Compound; Case; Theory; Remark; Initial-state In 1s core-level binding energy shift relative to the In average in the defect-free film [eV]; Change in the atom's initial-state In 1s binding energy on introducing the defect [eV]
amorphous In2O3; "In atom (neighbours O at 2.09, 2.23, 2.24, 2.34 and 2.58 Å; H at 1.83 Å; nearest metal In at 3.19 Å; 1.83 Å from the defect) at an O vacancy with one H 3.3 Å away (charge -1; as H on metal; the missing O was bonded to 3 In; the metals nearest to the vacant site are In at 1.4 Å, In at 1.9 Å, In at 2.3 Å, In at 3.1 Å and In at 3.8 Å)"; r2SCAN meta-GGA; "not checked against measurements; a learned potential made the glass; metals trap two of the electrons, and in HSE06 such forms are almost never as stable as charge +1; without the cell's charged background, about 0.2 eV higher per unit of positive charge; with the core hole its sign may differ"; 0.43; 0.22
amorphous In-Ga-Zn-O (In:Ga:Zn = 3:2:1); "In atom (bonded to 5 O; 2.54 Å from the defect) at an O vacancy (charge +2; the missing O was bonded to 1 In, 1 Ga and 1 Zn; nearest metals Ga at 2.2 Å, In at 2.5 Å, Zn at 2.6 Å, In at 3.1 Å and Ga at 3.5 Å)"; r2SCAN meta-GGA; "not checked against measurements; a learned potential made the glass; without the cell's charged background, about 0.2 eV higher per unit of positive charge; with the core hole its sign may differ"; 0.70; 0.56
non-crystalline In-Zn oxide of metal composition In:Zn = 1:2; "In atom (bonded to 5 O; 3.76 Å from the defect) at interstitial H (charge -1; as a hydroxyl; nearest metals Zn at 2.5 Å, In at 2.8 Å, Zn at 2.9 Å, Zn at 3.1 Å and In at 3.1 Å)"; r2SCAN meta-GGA; "not checked against measurements; a learned potential made the glass; it may ionize in a larger cell; metals trap two of the electrons, and in HSE06 such forms are almost never as stable as charge +1; without the cell's charged background, about 0.2 eV higher per unit of positive charge; with the core hole its sign may differ"; 0.35; 0.09
amorphous In-Ga-Zn-O (In:Ga:Zn = 5:1:6); "In atom (bonded to 5 O; to 6 O without the defect; 2.66 Å from the defect) at an O vacancy with one H 2.1 Å away (charge -1; as H on metal; the missing O was bonded to 2 In and 2 Zn; the metals nearest to the vacant site are In at 1.4 Å, Zn at 2.2 Å, Zn at 2.6 Å, Zn at 2.7 Å and In at 2.7 Å)"; r2SCAN meta-GGA; "not checked against measurements; a learned potential made the glass; the structure isn't a minimum in HSE06; it may ionize in a larger cell; metals trap two of the electrons, and in HSE06 such forms are almost never as stable as charge +1; without the cell's charged background, about 0.2 eV higher per unit of positive charge; with the core hole its sign may differ"; 0.43; 0.26